DFT results

dissociation step H$_{2}$(a) → 2 H(a) on Ru(0001) bearing an adlayer of 1.3 EtCp per square nanometre, simulation cell of 1.59 nm² in the surface plane by rev-vdW-DF2 (remark: this method missed its lab check on clean surfaces' barriers; the clean surface's cell may differ in width) -> transition-state destabilization relative to the clean surface, both energies referenced to the gas (positive = less stable) 0.05 eV
elementary step MoO* → Mo* + O* on Mo(110) in the presence of 7.1 preadsorbed C* per nm², simulation cell of 1.12 nm² in the surface plane by rev-vdW-DF2 (remark: this method missed its lab check on clean surfaces' barriers; the layer has a lower arrangement that the search missed; the surface itself rearranges; the layer rearranges into a higher form than its reference, and a lower one may exist; the search may have missed a lower arrangement of the layer; may include a further rebuilding of the surface; only an estimate, as no saddle converged) -> transition-state destabilization relative to the clean surface, both energies referenced to the gas (positive = less stable) -1.28 eV
reaction Rh(acac)(cod)* → Rh(cod)* + acac* on Rh(111) precovered with 3.8 NH per nm², 1.57 nm² cell, acac: acetylacetonate, cod: 1,5-cyclooctadiene by rev-vdW-DF2 (remark: this method missed its lab check on clean surfaces' barriers; DFT didn't follow the whole path; the clean surface's value is doubtful) -> transition-state destabilization relative to the clean surface, both energies referenced to the gas (positive = less stable) 0.76 eV
cleavage of SiH* to H* + Si* on Ir(211) with a preadsorbed F adlayer of areal density 14.6 nm⁻², simulation cell of 1.09 nm² in the surface plane by rev-vdW-DF2 (remark: this method missed its lab check on clean surfaces' barriers; the layer has a lower arrangement that the search missed; the layer rearranges into a higher form than its reference, and a lower one may exist; a reactant or product has no intact minimum) -> transition-state destabilization relative to the clean surface, both energies referenced to the gas (positive = less stable) 2.62 eV